Relaxed structures from a DFT study of a Si vacancy near the interface of nitrided SiO2 on Si(110)

They can include metastable forms and reference structures, such as a clean host or a free molecule. Learned potentials proposed many of the starting structures, and made any amorphous part.

A periodic cell (H4N8O68Si154, charge +1, net moment 1 μB), relaxed in r2SCAN:
234
Lattice="10.8886 0 0 0 11.5491 0 -0.726 -0.4287 31.4864" pbc="T T T"
Si 1.336 7.782 0.54
Si 2.549 5.655 0.685
Si 7.754 1.778 0.867
Si 6.689 7.501 0.93
Si 2.822 9.54 0.887
Si 6.544 11.345 0.922
Si 7.978 5.521 0.95
Si 7.969 9.464 1.036
Si 1.265 11.359 0.98
Si 2.372 1.898 1.08
Si 1.099 3.867 1.096
Si 6.518 3.71 1.168
Si 10.796 7.63 2.609
Si 9.335 1.792 2.7
Si 3.846 5.726 2.74
Si 9.371 5.728 2.827
Si 10.623 3.763 2.942
Si 5.319 7.552 2.854
Si 3.979 9.489 2.901
Si 9.374 9.511 2.906
Si 5.237 11.441 2.879
Si 10.746 11.431 2.88
Si 3.811 1.787 2.956
Si 5.121 3.753 2.989
Si 8 1.826 4.683
Si 2.507 5.69 4.693
Si 1.157 7.609 4.656
Si 1.168 3.745 4.804
Si 6.634 3.764 4.784
Si 8.002 5.7 4.762
Si 6.635 7.596 4.793
Si 2.534 9.509 4.758
Si 7.997 9.516 4.81
Si 1.173 11.439 4.823
Si 6.647 11.456 4.763
Si 2.51 1.812 4.878
Si 9.346 1.835 6.649
Si 3.893 5.68 6.633
Si 10.71 7.61 6.632
Si 3.922 1.831 6.748
Si 5.277 3.764 6.705
Si 10.712 3.756 6.723
Si 9.356 5.682 6.694
Si 5.254 7.603 6.689
Si 3.902 9.532 6.683
Si 9.343 9.525 6.732
Si 10.696 11.448 6.725
Si 5.277 11.451 6.697
Si 1.185 -0.085 8.636
Si 6.63 -0.091 8.635
Si 7.988 1.836 8.591
Si 1.198 3.754 8.636
Si 6.631 3.765 8.62
Si 2.547 5.685 8.579
Si 7.994 5.687 8.621
Si 1.192 7.613 8.572
Si 6.623 7.605 8.608
Si 2.553 9.542 8.614
Si 7.98 9.529 8.646
Si 2.563 1.828 8.668
Si 9.351 1.849 10.525
Si 5.27 3.763 10.537
Si 3.914 5.691 10.511
Si 9.363 5.689 10.545
Si -0.171 7.619 10.513
Si 5.27 7.614 10.526
Si 3.921 9.549 10.542
Si -0.181 -0.082 10.552
Si 5.306 -0.084 10.596
Si 3.922 1.829 10.596
Si -0.166 3.761 10.55
Si 9.354 9.538 10.559
Si 2.53 5.697 12.433
Si 1.181 7.624 12.445
Si 6.648 7.615 12.43
Si 1.174 -0.088 12.475
Si 6.695 -0.068 12.539
Si 2.553 1.821 12.516
Si 8.036 1.881 12.49
Si 1.198 3.761 12.474
Si 6.623 3.781 12.452
Si 8.009 5.69 12.48
Si 2.55 9.548 12.456
Si 8.026 9.52 12.507
Si 5.2 3.771 14.34
Si 3.896 5.747 14.326
Si 5.271 7.642 14.331
Si -0.209 -0.093 14.383
Si 9.407 1.895 14.434
Si 9.366 5.691 14.425
Si -0.109 7.578 14.431
Si 3.948 9.588 14.35
Si 5.338 -0.085 14.477
Si 3.913 1.806 14.453
Si -0.05 3.852 14.46
Si 9.37 9.514 14.459
Si 6.58 3.704 16.201
Si 1.437 7.56 16.233
Si 6.619 7.593 16.241
Si 2.569 9.604 16.238
Si 1.071 -0.093 16.326
Si 2.456 1.837 16.322
Si 7.969 1.808 16.309
Si 1.486 3.992 16.346
Si 7.914 5.644 16.303
Si 8.049 9.475 16.425
Si 6.641 -0.157 16.485
Si 3.457 5.459 17.733
Si 4.975 7.459 17.886
Si 5.124 3.674 18.007
Si -0.072 3.792 18.046
Si 9.45 5.685 18.047
Si 0.072 7.449 18.113
Si 9.368 1.91 18.167
Si 3.734 9.397 18.244
Si -0.256 -0.067 18.304
Si 3.716 1.712 18.254
Si 9.505 9.367 18.318
Si 5.122 -0.142 18.363
O 6.138 4.098 19.252
O 3.161 5.668 19.348
O 5.672 7.235 19.348
H 8.577 2.058 19.423
O 0.906 3.97 19.361
O 2.681 8.936 19.438
O 0.672 0.213 19.625
O 9.07 5.884 19.656
O 8.66 8.993 19.681
N 0.625 7.082 19.762
O 5.619 0.358 19.897
N 3.126 1.345 19.898
Si 1.804 8.078 20.535
Si 1.619 1.019 20.652
Si 10.246 6.312 20.728
Si 4.582 1.236 20.847
Si 5.914 4.018 20.873
Si 0.993 3.888 20.977
Si 3.382 5.633 20.977
Si 5.82 7.07 20.952
O 4.902 2.799 21.088
Si 8.484 8.433 21.204
O 0.858 2.31 21.301
N 5.109 5.506 21.327
O 7.358 7.279 21.29
O 1.05 9.216 21.412
O 2.461 4.399 21.471
O 7.284 3.529 21.608
N -0.272 4.874 21.613
N 2.807 7.141 21.617
O 9.757 7.541 21.678
O 5.125 8.271 21.794
O 1.959 0.088 21.908
O 8.176 9.73 22.092
O 4.623 0.613 22.322
O 8.192 0.885 22.264
Si 1.696 10.19 22.53
Si 7.757 2.409 22.726
Si 3.805 8.096 22.719
O 3.095 9.518 22.978
Si 8.006 11.001 23.069
Si 9.954 4.496 23.174
O 9.115 3.091 23.312
O 8.933 5.651 23.649
Si 5.486 0.743 23.693
O 6.437 2.103 23.676
O 6.521 11.039 23.729
O 0.72 10.359 23.764
O 0.421 4.445 24.068
O 4.216 7.542 24.182
O 9.071 10.812 24.256
O 6.719 6.839 24.494
O 4.402 0.677 24.898
Si -0.362 10.589 24.911
Si 8.112 6.142 24.963
Si 5.297 6.97 25.257
Si 0.885 5.17 25.434
O 0.742 6.806 25.39
O -0.006 0.385 25.739
O 4.776 5.517 25.674
O 8.999 7.267 25.702
O 2.355 4.621 25.833
H 7.813 5.008 25.845
O -0.282 9.286 25.871
Si -0.412 7.698 26.166
Si 4.122 -0.071 26.312
O 4.957 10.118 26.294
O -0.272 4.746 26.485
Si 3.797 4.676 26.613
O 5.508 7.734 26.682
O 2.594 11.062 26.714
O 4.624 3.291 26.829
Si -0.469 0.784 27.239
O 8.931 0.143 27.386
Si 5.597 9.168 27.422
O 4.714 0.815 27.517
O -0.473 2.366 27.487
O 7.123 9.652 27.658
O -0.29 7.431 27.757
Si -0.208 3.913 27.853
Si 4.842 2.303 28.099
O 3.547 5.322 28.082
Si 1.875 10.727 28.147
O 0.586 0.131 28.288
O 1.473 9.179 28.394
Si 8.179 10.645 28.363
O 1.25 4.144 28.491
O 4.778 9.21 28.85
O 9.59 4.526 28.876
O 6.208 2.292 28.971
Si 0.683 7.87 28.967
O 9.331 9.725 29.024
O 3.643 2.712 29.085
Si 2.301 5.205 29.124
O 1.746 6.703 29.258
O 2.938 11.045 29.346
O 7.42 -0.018 29.483
O 8.609 2.37 29.807
Si 7.252 1.521 29.975
Si 3.984 9.998 30.043
Si 9.128 3.83 30.258
H 2.737 0.98 30.534
N -0.109 8.03 30.505
Si 3.448 3.112 30.638
Si 9.673 9.35 30.553
N 2.643 4.648 30.712
O 8.071 4.787 31.02
O 3.115 9.049 31.043
O 4.97 10.871 30.979
N 2.664 1.732 31.215
O -0.496 3.526 31.193
H 5.082 7.108 31.213
O -0.555 10.671 31.243
O 4.895 3.382 31.287
O 8.285 8.949 31.254

A periodic cell (H4N8O68Si154, charge +2), relaxed in r2SCAN:
234
Lattice="10.8886 0 0 0 11.5491 0 -0.726 -0.4287 31.4864" pbc="T T T"
Si 1.316 7.77 0.516
Si 2.535 5.64 0.674
Si 7.743 1.758 0.863
Si 7.952 5.501 0.94
Si 6.656 7.478 0.931
Si 2.809 9.521 0.873
Si 6.532 11.329 0.92
Si 7.949 9.434 1.032
Si 1.236 11.338 0.979
Si 2.343 1.879 1.06
Si 1.072 3.858 1.078
Si 6.493 3.686 1.16
Si 10.78 7.592 2.599
Si 9.308 1.759 2.697
Si 3.825 5.692 2.736
Si 9.347 5.696 2.817
Si 3.78 1.753 2.942
Si 10.602 3.723 2.929
Si 5.298 7.513 2.86
Si 3.952 9.456 2.898
Si 9.348 9.472 2.909
Si 5.217 11.402 2.877
Si 10.724 11.388 2.885
Si 5.1 3.709 2.989
Si 7.979 1.768 4.687
Si 2.492 5.632 4.695
Si 1.132 7.558 4.65
Si 1.143 3.696 4.786
Si 6.607 3.714 4.783
Si 7.982 5.643 4.757
Si 6.61 7.548 4.8
Si 2.513 9.451 4.758
Si 7.977 9.46 4.818
Si 1.145 11.388 4.828
Si 6.618 11.406 4.765
Si 2.49 1.753 4.875
Si 9.322 1.767 6.646
Si 3.867 5.618 6.639
Si 10.696 7.535 6.641
Si 3.893 1.762 6.749
Si 5.252 3.69 6.711
Si 10.691 3.683 6.707
Si 9.33 5.619 6.69
Si 5.236 7.531 6.706
Si 3.873 9.465 6.688
Si 9.32 9.456 6.744
Si 5.253 11.375 6.703
Si 10.677 11.372 6.738
Si 7.962 1.74 8.586
Si 1.175 3.672 8.61
Si 6.612 3.687 8.617
Si 2.529 5.596 8.599
Si 7.975 5.606 8.627
Si 1.166 7.533 8.592
Si 6.595 7.525 8.634
Si 2.535 9.451 8.628
Si 6.606 11.367 8.637
Si 2.54 1.735 8.677
Si 7.967 9.433 8.671
Si 1.154 11.374 8.654
Si 9.322 1.736 10.511
Si -0.21 3.652 10.503
Si 5.262 3.664 10.541
Si 3.899 5.592 10.526
Si 3.918 1.73 10.591
Si 9.336 5.604 10.553
Si -0.175 7.515 10.56
Si 5.247 7.512 10.568
Si 9.31 9.413 10.609
Si 3.896 9.451 10.559
Si -0.211 11.345 10.578
Si 5.292 11.35 10.605
Si 1.157 3.638 12.392
Si 6.628 3.679 12.443
Si 2.502 5.555 12.443
Si 2.55 1.716 12.51
Si 7.996 1.748 12.46
Si 7.994 5.605 12.501
Si 1.192 7.514 12.498
Si 6.54 7.464 12.537
Si 2.55 9.445 12.494
Si 6.684 11.343 12.541
Si 1.169 11.365 12.484
Si 7.996 9.355 12.59
Si 5.225 3.61 14.325
Si -0.148 3.7 14.336
Si -0.21 -0.174 14.393
Si 3.942 1.652 14.43
Si 9.342 1.78 14.393
Si 9.386 5.626 14.425
Si 3.939 9.454 14.403
Si 3.651 5.355 14.474
Si 5.105 7.396 14.476
Si 9.444 9.391 14.497
Si 5.36 11.319 14.495
Si 0.015 7.448 14.561
Si 1.601 3.973 15.915
Si 6.554 3.716 16.227
Si 6.663 7.599 16.249
Si 1.087 -0.135 16.328
Si 2.466 1.791 16.27
Si 7.978 1.833 16.322
Si 7.942 5.627 16.312
Si 2.59 9.573 16.303
Si 8.089 9.479 16.428
Si 6.676 -0.152 16.501
Si 1.637 7.427 16.452
Si 0.162 3.996 17.845
Si 3.561 5.944 17.799
Si 9.566 2.08 18.026
Si 5.011 3.873 17.98
Si 9.528 5.799 18.011
Si 5.186 7.684 18.006
Si 3.704 1.838 18.232
Si 0.101 7.6 18.161
Si -0.24 0.005 18.302
Si 3.8 9.536 18.297
Si 5.15 0.002 18.366
Si 9.491 9.445 18.363
O 1.032 4.117 19.238
O 6.036 4.253 19.232
H 8.883 2.418 19.315
O 3.221 5.955 19.402
O 5.84 7.446 19.472
O 2.768 9.016 19.484
O 0.708 0.242 19.615
O 9.141 5.934 19.624
O 8.646 9.037 19.714
N 0.67 7.187 19.787
O 5.668 0.517 19.881
N 3.146 1.41 19.872
Si 1.637 1.092 20.624
Si 1.848 8.182 20.57
Si 10.294 6.395 20.718
Si 4.596 1.347 20.837
Si 1.047 3.997 20.87
Si 5.894 4.124 20.863
Si 3.417 5.785 21.024
O 4.871 2.915 21.091
Si 5.884 7.183 21.069
O 0.873 2.421 21.171
Si 8.528 8.499 21.255
O 2.501 4.508 21.402
N 5.137 5.623 21.37
O 7.419 7.34 21.445
O 1.089 9.342 21.408
O 7.275 3.591 21.549
N -0.221 4.941 21.559
N 2.819 7.261 21.697
O 9.818 7.614 21.683
O 1.953 0.218 21.927
O 5.16 8.373 21.897
O 8.244 9.812 22.12
O 8.201 0.955 22.243
O 4.632 0.697 22.3
Si 1.712 10.309 22.546
Si 7.758 2.482 22.681
Si 3.815 8.214 22.792
O 3.109 9.645 23.023
Si 9.986 4.553 23.117
Si 8.025 11.087 23.076
O 9.126 3.162 23.243
O 6.443 2.177 23.644
O 8.966 5.712 23.597
Si 5.493 0.813 23.674
O 6.529 11.111 23.708
O 0.705 10.445 23.757
O 0.437 4.489 24.035
O 4.21 7.633 24.247
O 9.065 10.917 24.289
O 6.715 6.857 24.482
O 4.414 0.713 24.886
Si 8.126 6.167 24.917
Si -0.366 10.646 24.918
Si 5.307 7.001 25.27
Si 0.886 5.198 25.414
O 0.744 6.834 25.377
O 4.771 5.547 25.668
O 8.999 7.288 25.684
O 0.013 0.421 25.769
O 2.352 4.646 25.829
H 7.843 5.008 25.771
O -0.288 9.318 25.848
Si -0.414 7.728 26.143
Si 4.125 -0.049 26.293
O 4.938 10.125 26.282
O -0.275 4.76 26.461
Si 3.794 4.702 26.604
O 5.539 7.745 26.701
O 2.594 11.098 26.712
O 4.621 3.314 26.824
Si -0.464 0.815 27.261
O 8.938 0.173 27.406
Si 5.594 9.19 27.414
O 4.729 0.83 27.5
O -0.478 2.394 27.51
O 7.113 9.695 27.642
O -0.283 7.455 27.736
Si -0.22 3.947 27.838
Si 4.833 2.317 28.085
O 3.546 5.338 28.081
Si 1.877 10.753 28.141
O 0.59 0.157 28.312
O 1.471 9.206 28.397
Si 8.173 10.667 28.359
O 1.232 4.186 28.489
O 4.778 9.222 28.847
O 9.567 4.551 28.861
O 6.19 2.311 28.977
Si 0.683 7.888 28.951
O 9.309 9.728 29.023
O 3.624 2.71 29.069
Si 2.298 5.23 29.115
O 1.754 6.731 29.266
O 2.942 11.061 29.344
O 7.409 -0.008 29.489
O 8.592 2.381 29.809
Si 7.236 1.532 29.965
Si 3.977 10.004 30.033
Si 9.108 3.848 30.236
H 2.694 0.978 30.507
N -0.126 8.025 30.491
Si 9.646 9.334 30.545
Si 3.419 3.103 30.619
N 2.634 4.649 30.704
O 8.043 4.793 31.009
O 3.105 9.056 31.038
O 4.961 10.866 30.983
N 2.618 1.728 31.19
O -0.517 3.552 31.18
H 5.044 7.078 31.218
O 4.862 3.348 31.29
O 8.264 8.918 31.253
O -0.591 10.65 31.255

A periodic cell (H4N8O68Si154, charge +2), relaxed in r2SCAN:
234
Lattice="10.8886 0 0 0 11.5491 0 -0.726 -0.4287 31.4864" pbc="T T T"
Si 1.325 7.777 0.526
Si 2.539 5.649 0.678
Si 7.748 1.77 0.863
Si 7.961 5.511 0.945
Si 6.669 7.489 0.927
Si 2.814 9.531 0.877
Si 6.538 11.338 0.92
Si 7.956 9.448 1.032
Si 1.248 11.348 0.976
Si 2.355 1.888 1.068
Si 1.084 3.864 1.085
Si 6.504 3.697 1.164
Si 10.787 7.61 2.603
Si 9.321 1.774 2.695
Si 3.834 5.706 2.737
Si 9.358 5.711 2.821
Si 3.795 1.768 2.947
Si 10.611 3.742 2.934
Si 5.306 7.531 2.853
Si 3.964 9.472 2.897
Si 9.36 9.488 2.904
Si 5.226 11.42 2.876
Si 10.733 11.408 2.879
Si 5.108 3.73 2.988
Si 7.989 1.795 4.68
Si 2.496 5.659 4.692
Si 1.144 7.579 4.652
Si 1.156 3.717 4.791
Si 6.621 3.735 4.779
Si 7.991 5.668 4.758
Si 6.623 7.569 4.789
Si 2.522 9.476 4.754
Si 7.987 9.485 4.81
Si 1.159 11.409 4.82
Si 6.634 11.427 4.76
Si 2.499 1.778 4.873
Si 9.335 1.794 6.641
Si 3.885 5.642 6.63
Si 10.7 7.567 6.636
Si 3.91 1.79 6.742
Si 5.265 3.722 6.702
Si 10.699 3.713 6.71
Si 9.344 5.644 6.689
Si 5.244 7.562 6.691
Si 3.887 9.494 6.679
Si 9.332 9.484 6.733
Si 5.267 11.407 6.695
Si 10.686 11.405 6.726
Si 7.977 1.778 8.583
Si 1.189 3.701 8.613
Si 6.626 3.715 8.61
Si 2.535 5.633 8.581
Si 7.985 5.638 8.623
Si 1.178 7.563 8.58
Si 6.613 7.557 8.608
Si 2.54 9.487 8.613
Si 1.171 11.414 8.637
Si 6.62 11.402 8.633
Si 2.556 1.772 8.665
Si 7.977 9.474 8.656
Si 9.339 1.782 10.511
Si -0.182 3.697 10.517
Si 5.266 3.697 10.533
Si 3.92 5.626 10.501
Si 9.357 5.635 10.544
Si -0.169 7.556 10.54
Si 5.258 7.556 10.534
Si 3.9 9.485 10.541
Si 3.922 1.761 10.588
Si 9.345 9.466 10.576
Si -0.191 11.398 10.56
Si 5.294 11.386 10.591
Si 1.18 3.676 12.426
Si 6.639 3.714 12.428
Si 2.51 5.62 12.433
Si 6.631 7.545 12.439
Si 1.17 -0.152 12.479
Si 2.55 1.751 12.503
Si 7.99 1.773 12.452
Si 8.005 5.64 12.486
Si 1.187 7.559 12.484
Si 8.045 9.43 12.55
Si 2.551 9.483 12.47
Si 6.676 11.374 12.534
Si 3.976 5.614 14.227
Si -0.219 3.708 14.307
Si 5.238 3.665 14.335
Si -0.201 -0.168 14.392
Si 3.919 1.722 14.429
Si 9.313 1.756 14.401
Si 9.356 5.645 14.433
Si 5.259 7.578 14.381
Si 3.931 9.521 14.376
Si 5.339 -0.161 14.486
Si -0.006 7.455 14.536
Si 9.442 9.404 14.493
Si 1.187 3.651 16.144
Si 6.56 3.71 16.233
Si 1.07 -0.197 16.346
Si 2.473 1.729 16.302
Si 7.941 1.803 16.327
Si 7.921 5.631 16.325
Si 6.679 7.614 16.253
Si 2.585 9.512 16.291
Si 1.608 7.356 16.41
Si 8.095 9.488 16.436
Si 6.642 -0.173 16.498
Si 3.535 5.835 17.758
Si 5.02 3.807 17.983
Si 5.144 7.627 17.977
Si -0.096 3.832 18.051
Si 9.451 5.74 18.078
Si 9.364 1.915 18.172
Si 0.087 7.497 18.158
Si -0.254 -0.058 18.329
Si 3.692 1.795 18.262
Si 3.774 9.48 18.296
Si 5.121 -0.047 18.374
Si 9.506 9.38 18.365
O 6.044 4.194 19.231
O 0.957 4.024 19.3
H 8.561 2.069 19.422
O 3.196 5.873 19.367
O 5.833 7.355 19.424
O 2.718 8.973 19.465
O 0.686 0.244 19.633
O 9.072 5.952 19.683
O 8.653 8.998 19.716
N 0.641 7.132 19.799
O 5.637 0.453 19.896
N 3.125 1.389 19.898
Si 1.819 8.139 20.567
Si 1.621 1.068 20.659
Si 10.261 6.371 20.755
Si 4.583 1.304 20.854
Si 1.017 3.953 20.931
Si 5.891 4.086 20.865
Si 3.398 5.739 20.997
Si 5.867 7.143 21.032
O 4.875 2.872 21.092
O 0.862 2.379 21.259
N 5.12 5.584 21.347
Si 8.511 8.478 21.263
O 2.484 4.472 21.41
O 7.393 7.325 21.434
O 1.065 9.298 21.411
O 7.271 3.57 21.564
N -0.253 4.913 21.592
N 2.804 7.215 21.672
O 9.797 7.598 21.715
O 5.128 8.342 21.834
O 1.951 0.165 21.934
O 8.216 9.799 22.111
O 4.62 0.666 22.319
O 8.189 0.937 22.258
Si 1.696 10.26 22.55
Si 7.746 2.461 22.702
Si 3.807 8.171 22.764
O 3.095 9.594 23.011
Si 8.013 11.065 23.085
Si 9.966 4.53 23.156
O 9.108 3.139 23.278
O 8.95 5.691 23.631
Si 5.482 0.793 23.692
O 6.427 2.159 23.656
O 6.521 11.093 23.725
O 0.697 10.406 23.765
O 0.43 4.47 24.053
O 4.22 7.6 24.215
O 9.061 10.882 24.287
O 6.717 6.853 24.493
O 4.401 0.707 24.898
Si 8.118 6.161 24.949
Si -0.37 10.627 24.927
Si 5.303 6.992 25.269
Si 0.885 5.19 25.428
O 0.74 6.826 25.381
O 4.77 5.538 25.669
O 8.997 7.285 25.7
O 0.005 0.411 25.763
O 2.353 4.64 25.833
H 7.828 5.013 25.815
O -0.289 9.309 25.868
Si -0.413 7.718 26.159
Si 4.119 -0.054 26.308
O 4.94 10.126 26.287
O -0.277 4.759 26.473
Si 3.795 4.694 26.61
O 5.523 7.745 26.696
O 2.59 11.089 26.718
O 4.622 3.307 26.826
Si -0.467 0.808 27.258
O 8.934 0.166 27.401
Si 5.593 9.187 27.418
O 4.723 0.826 27.512
O -0.475 2.389 27.504
O 7.115 9.683 27.645
O -0.281 7.443 27.749
Si -0.216 3.939 27.848
Si 4.837 2.315 28.093
O 3.548 5.335 28.083
Si 1.873 10.748 28.15
O 0.585 0.151 28.309
O 1.47 9.2 28.4
Si 8.174 10.661 28.361
O 1.239 4.178 28.491
O 4.778 9.223 28.849
O 9.576 4.546 28.871
O 6.198 2.307 28.976
Si 0.686 7.883 28.962
O 9.316 9.727 29.022
O 3.631 2.715 29.076
Si 2.302 5.226 29.121
O 1.758 6.727 29.269
O 2.938 11.059 29.35
O 7.412 -0.011 29.488
O 8.6 2.379 29.807
Si 7.244 1.53 29.969
Si 3.979 10.006 30.039
Si 9.116 3.842 30.247
H 2.713 0.982 30.519
N -0.119 8.029 30.499
Si 9.656 9.342 30.548
Si 3.431 3.11 30.628
N 2.638 4.652 30.709
O 8.055 4.792 31.016
O 3.11 9.055 31.041
O 4.963 10.873 30.983
N 2.637 1.732 31.201
O -0.509 3.542 31.187
H 5.059 7.091 31.213
O -0.578 10.661 31.249
O 4.876 3.364 31.29
O 8.273 8.932 31.254

A periodic cell (H4N8O68Si154, charge +3, net moment 1 μB), relaxed in r2SCAN:
234
Lattice="10.8886 0 0 0 11.5491 0 -0.726 -0.4287 31.4864" pbc="T T T"
Si 1.321 7.78 0.511
Si 2.561 5.649 0.665
Si 7.762 1.765 0.853
Si 7.968 5.51 0.928
Si 6.665 7.49 0.919
Si 2.826 9.53 0.868
Si 6.538 11.344 0.909
Si 7.959 9.445 1.021
Si 1.236 11.346 0.973
Si 2.362 1.882 1.06
Si 1.078 3.874 1.073
Si 6.51 3.695 1.157
Si 10.794 7.612 2.593
Si 9.315 1.776 2.693
Si 3.836 5.708 2.732
Si 9.36 5.718 2.806
Si 5.309 7.53 2.846
Si 3.797 1.78 2.94
Si 10.618 3.734 2.929
Si 3.96 9.476 2.896
Si 9.354 9.492 2.9
Si 5.23 11.418 2.867
Si 10.734 11.405 2.881
Si 5.123 3.73 2.987
Si 1.142 7.586 4.645
Si 7.99 1.796 4.682
Si 2.5 5.66 4.686
Si 7.997 5.67 4.745
Si 1.154 3.725 4.79
Si 6.625 3.742 4.783
Si 6.621 7.577 4.786
Si 2.523 9.48 4.754
Si 7.985 9.488 4.805
Si 1.158 11.417 4.821
Si 6.628 11.437 4.76
Si 2.503 1.781 4.867
Si 9.333 1.802 6.643
Si 3.881 5.651 6.631
Si 10.698 7.572 6.627
Si 3.91 1.801 6.74
Si 5.265 3.729 6.703
Si 10.697 3.72 6.706
Si 9.339 5.654 6.684
Si 5.244 7.567 6.687
Si 3.887 9.502 6.679
Si 9.331 9.495 6.731
Si 5.265 11.413 6.695
Si 10.685 11.413 6.725
Si 7.975 1.789 8.584
Si 1.184 3.712 8.611
Si 6.623 3.726 8.613
Si 2.529 5.643 8.578
Si 7.983 5.647 8.619
Si 1.172 7.575 8.576
Si 6.611 7.567 8.608
Si 2.536 9.496 8.609
Si 1.169 11.424 8.636
Si 6.618 11.413 8.632
Si 2.552 1.783 8.66
Si 7.974 9.483 8.651
Si 9.336 1.795 10.513
Si -0.184 3.71 10.516
Si 5.261 3.71 10.532
Si 3.914 5.64 10.503
Si 9.353 5.647 10.542
Si -0.175 7.569 10.533
Si 5.253 7.57 10.53
Si 3.895 9.497 10.536
Si -0.194 -0.139 10.557
Si 3.918 1.775 10.583
Si 9.341 9.481 10.572
Si 5.288 11.397 10.586
Si 7.978 1.784 12.449
Si 1.181 3.685 12.424
Si 6.628 3.732 12.431
Si 2.5 5.638 12.434
Si 6.63 7.56 12.431
Si 6.667 -0.164 12.529
Si 1.168 -0.141 12.475
Si 2.548 1.761 12.498
Si 7.999 5.653 12.483
Si 1.179 7.576 12.477
Si 8.041 9.448 12.545
Si 2.548 9.495 12.465
Si 4.002 5.656 14.205
Si -0.247 3.712 14.283
Si 5.231 3.681 14.348
Si -0.2 -0.16 14.388
Si 3.913 1.738 14.425
Si 9.3 1.75 14.395
Si 9.346 5.659 14.43
Si 5.274 7.616 14.382
Si 3.928 9.543 14.371
Si 5.338 -0.144 14.485
Si -0.017 7.469 14.523
Si 9.436 9.417 14.488
Si 1.074 3.545 16.156
Si 6.571 3.711 16.234
Si 1.065 -0.197 16.347
Si 2.481 1.723 16.306
Si 7.94 1.8 16.326
Si 7.921 5.636 16.326
Si 6.688 7.625 16.259
Si 2.588 9.516 16.287
Si 1.608 7.362 16.373
Si 8.103 9.497 16.437
Si 6.639 -0.171 16.498
Si 3.604 5.832 17.77
Si 5.043 3.798 17.989
Si 5.158 7.652 17.987
Si -0.136 3.807 18.089
Si 9.449 5.739 18.083
Si 9.332 1.887 18.197
Si 0.105 7.478 18.151
Si -0.251 -0.064 18.337
Si 3.694 1.803 18.27
Si 3.775 9.49 18.296
Si 5.119 -0.039 18.374
Si 9.521 9.37 18.363
O 6.069 4.188 19.233
O 0.957 4.011 19.297
H 8.505 2.021 19.431
O 3.208 5.86 19.359
O 5.849 7.369 19.428
O 2.717 8.974 19.456
O 0.697 0.248 19.628
O 9.073 5.963 19.684
O 8.668 8.986 19.711
N 0.652 7.126 19.793
O 5.641 0.459 19.891
N 3.131 1.396 19.901
Si 1.826 8.139 20.565
Si 1.628 1.069 20.663
Si 10.27 6.372 20.755
Si 4.59 1.309 20.856
Si 1.023 3.95 20.934
Si 5.907 4.087 20.869
Si 3.41 5.737 20.995
Si 5.879 7.148 21.038
O 4.884 2.877 21.088
O 0.867 2.377 21.264
N 5.131 5.586 21.34
Si 8.524 8.478 21.264
O 2.491 4.472 21.404
O 7.405 7.327 21.44
O 1.072 9.297 21.405
O 7.283 3.571 21.569
N -0.249 4.91 21.586
N 2.816 7.215 21.664
O 9.812 7.599 21.715
O 5.138 8.344 21.838
O 1.961 0.161 21.933
O 8.229 9.805 22.101
O 4.627 0.669 22.318
O 8.2 0.938 22.26
Si 1.701 10.256 22.549
Si 7.757 2.461 22.708
Si 3.814 8.169 22.764
O 3.098 9.59 23.012
Si 8.02 11.064 23.084
Si 9.973 4.53 23.154
O 9.118 3.139 23.284
O 8.96 5.693 23.627
Si 5.491 0.794 23.691
O 6.436 2.159 23.658
O 6.526 11.091 23.72
O 0.697 10.403 23.758
O 0.443 4.474 24.042
O 4.223 7.593 24.213
O 9.062 10.874 24.291
O 6.727 6.858 24.488
O 4.407 0.71 24.895
Si 8.127 6.165 24.944
Si -0.367 10.626 24.924
Si 5.312 6.99 25.264
Si 0.897 5.194 25.416
O 0.752 6.83 25.373
O 4.787 5.533 25.664
O 9.007 7.289 25.695
O 0.009 0.413 25.757
O 2.362 4.643 25.827
H 7.836 5.017 25.811
O -0.277 9.312 25.872
Si -0.403 7.72 26.15
Si 4.123 -0.055 26.3
O 4.936 10.12 26.276
O -0.265 4.761 26.462
Si 3.806 4.693 26.599
O 5.527 7.742 26.693
O 2.593 11.094 26.715
O 4.626 3.303 26.818
Si -0.464 0.812 27.25
O 8.935 0.173 27.397
Si 5.594 9.185 27.407
O 4.733 0.818 27.509
O -0.468 2.391 27.502
O 7.113 9.689 27.638
O -0.266 7.437 27.742
Si -0.209 3.943 27.834
Si 4.843 2.31 28.08
O 3.557 5.334 28.075
Si 1.874 10.752 28.142
O 0.584 0.151 28.306
Si 8.176 10.663 28.349
O 1.478 9.203 28.404
O 1.241 4.184 28.493
O 4.779 9.228 28.842
O 9.579 4.551 28.856
O 6.201 2.31 28.971
Si 0.697 7.882 28.951
O 9.316 9.725 29.011
O 3.636 2.709 29.067
Si 2.311 5.23 29.108
O 1.77 6.731 29.278
O 2.936 11.068 29.348
O 7.421 -0.012 29.488
O 8.607 2.381 29.806
Si 7.25 1.53 29.952
Si 3.983 10.016 30.025
Si 9.116 3.85 30.227
H 2.653 1 30.477
N -0.119 8.026 30.491
Si 9.654 9.337 30.532
Si 3.433 3.105 30.612
N 2.652 4.653 30.7
O 8.054 4.8 30.998
O 3.119 9.066 31.039
O 4.97 10.879 30.974
N 2.615 1.736 31.18
O -0.512 3.559 31.182
H 5.056 7.077 31.205
O 8.272 8.929 31.244
O -0.577 10.652 31.244
O 4.872 3.338 31.293
